DFT results

Mg3Ta4ReAu4 [P4/mmm] was studied in r2SCAN meta-GGA, where its net magnetic moment equals 0.00 μB per atom.